Computed values

Task: estimate the r2SCAN result for a (001) slab of Pt2Pd2Sn [C2/m] (13.3-Å-thick slab).
Answer: density of states within about 0.2 eV of the Fermi level 0.674 states/eV per atom

Task: estimate the HSE06 result for Ir2Pd3 [R-3m].
Answer: density of states within about 0.2 eV of the Fermi level 0.951 states/eV per atom

Task: estimate the PBEsol result for the (100) surface of BaPtNiAl5 [Imm2] (8.2 Å film).
Answer: density of states within about 0.2 eV of the Fermi level 0.597 states/eV per atom

Task: estimate the r2SCAN result for a (001) slab of LiLaSn2 [Cmcm] (11.3-Å-thick slab).
Answer: density of states within about 0.2 eV of the Fermi level 0.443 states/eV per atom

Task: estimate the r2SCAN+rVV10 result for the (110) surface of Pt2Ni3 [I4/mmm] (5.7 Å film).
Answer: density of states within about 0.2 eV of the Fermi level 1.038 states/eV per atom, spin polarisation near the Fermi level -56.92 % and largest spin moment on one atom 1.062 μB

Task: estimate the LDA result for a (100) slab of Hf2Ir [I4/mmm] (4.9-Å-thick slab).
Answer: density of states within about 0.2 eV of the Fermi level 1.279 states/eV per atom

Q: What does HSE06 give for a (10-10) slab of Nb6FeAs2 [P-62m] (18.3-Å-thick slab)?
A: The density of states within about 0.2 eV of the Fermi level is 0.496 states/eV per atom.

Task: estimate the HSE06 result for a (10-11)-oriented film of Sr4In2Ga (thickness t ≈ 14 Å (ordered-cell indices), Ca substitution at the outermost Sr sites).
Answer: density of states within about 0.2 eV of the Fermi level 0.759 states/eV per atom